Q: What does GGA-PBE give for the (100) surface of HfCoNiSi2 (space group #119) (3.7 Å slab)?
A: The workfunction is 4.2 eV.

Task: estimate the HSE result for V_Ge× (site 1 of 2) in GeSi2N4 (space group #6) (28-atom host supercell).
Answer: calculated electronic gap between occupied and empty levels 0.939 eV and maximum spin magnetic moment on a single atom 0.613 μ_B